First-principles data

Q: What does PBEsol give for NaLa2TaS6 (P21/c, monoclinic)?
A: The conduction-band effective mass is 0.69 m₀.

Task: estimate the PBEsol result for LiSeO3F (C2/m, monoclinic).
Answer: conduction-band effective mass 0.78 m₀

Q: What does PBEsol give for CaZn2O3 (P63mc, hexagonal)?
A: The conduction-band effective mass is 0.24 m₀.

Task: estimate the PBEsol result for Sr2AlNbO6 (strontium aluminum niobate) (P4/mmm, tetragonal) (remark: doubtful).
Answer: conduction-band effective mass 0.40 m₀

Q: What does optB88-vdW give for ScSbS2F2 (Pmn21)?
A: The conduction-band effective mass is 1.26 m₀.

Q: What does r²SCAN give for LaAuOS (Cmme, orthorhombic) (remark: doubtful)?
A: The conduction-band effective mass is 0.37 m₀.

Task: estimate the BLYP result for CdZn3Si2O8 (R-3m, rhombohedral).
Answer: conduction-band effective mass 0.31 m₀

Task: estimate the r²SCAN result for InSb2O4Br (P4/mmm).
Answer: conduction-band effective mass 0.26 m₀

Q: What does r²SCAN give for GaAlB2As4 (Pm, monoclinic) (remark: doubtful)?
A: The conduction-band effective mass is 0.16 m₀.

Q: What does r²SCAN give for GaAsSSe3 (P1, triclinic)?
A: The conduction-band effective mass is 0.68 m₀.

Q: What does r²SCAN give for MgSnP2O8 (C2/m, monoclinic)?
A: The conduction-band effective mass is 0.56 m₀.

Task: estimate the r²SCAN result for BaSrGa4O8 (F-43m, cubic).
Answer: conduction-band effective mass 0.30 m₀

Q: What does r²SCAN give for Mg4NbBiN6 (Cm, monoclinic)?
A: The conduction-band effective mass is 0.52 m₀.

Task: estimate the MVS result for GaAl2PSb2 (P3m1, trigonal).
Answer: conduction-band effective mass 0.14 m₀

Q: What does PBEsol give for CsAg2Cl2I (P21/m, monoclinic)?
A: The conduction-band effective mass is 0.41 m₀.

Q: What does mTASK give for Pb3SnSTe3 (R3m) (remark: doubtful)?
A: The conduction-band effective mass is 0.17 m₀.

Q: What does HSE12s+SOC give for PdPbF6 (R-3) (remark: doubtful: it relaxed to a cell whose proportions differ from the given one's by over 8%)?
A: The conduction-band effective mass is 0.61 m₀.

Task: estimate the r²SCAN result for HfSi2C3 (P3m1, trigonal).
Answer: conduction-band effective mass 1.89 m₀

Q: What does r²SCAN give for BaMgAg2V2O8 (P-3, trigonal)?
A: The conduction-band effective mass is 3.47 m₀.

Q: What does rVV10 give for BiSbSTeSe (Cm) (remark: doubtful: the gap is so narrow that the bands may be inverted)?
A: The conduction-band effective mass is 0.29 m₀.

Q: What does rMS-RPBEl give for Mg3GeSe4 (I-42m, tetragonal)?
A: The conduction-band effective mass is 0.57 m₀.

Q: What does EV93 give for InSbGeSe4 (R3m) (remark: doubtful)?
A: The conduction-band effective mass is 0.28 m₀.

Q: What does r2SCAN+D3(BJ) give for In3AuO6 (P-1, triclinic)?
A: The conduction-band effective mass is 0.23 m₀.

Q: What does r²SCAN give for half-Heusler VCoGe?
A: The conduction-band effective mass is 0.44 m₀.

Task: estimate the r2SCAN+D3(BJ) result for GeSe2O8 (C2/m, monoclinic).
Answer: conduction-band effective mass 0.56 m₀

Q: What does HLE17 give for SbNTe (P21/c, monoclinic)?
A: The conduction-band effective mass is 0.82 m₀.

Task: estimate the r²SCAN result for Hf2ZrPtS8 (C2/m) (remark: doubtful).
Answer: conduction-band effective mass 0.43 m₀

Q: What does rVV10 give for Zr3Se2SH3Cl3 (Cm, monoclinic) (remark: doubtful)?
A: The conduction-band effective mass is 0.87 m₀.

Q: What does r2SCAN+D3(BJ) give for ZrTiSn2S2Se6 (Cm, monoclinic) (remark: doubtful)?
A: The conduction-band effective mass is 0.68 m₀.

Task: estimate the mTASK result for BaCaAuAs (F-43m).
Answer: conduction-band effective mass 0.19 m₀

Q: What does LDA give for AuC2N3 (Cmcm, orthorhombic) (remark: doubtful: it relaxed to a cell whose proportions differ from the given one's by over 8%)?
A: The conduction-band effective mass is 0.20 m₀.

Q: What does r²SCAN give for AuPO4 (gold(III) phosphate) (I-4, tetragonal)?
A: The conduction-band effective mass is 3.46 m₀.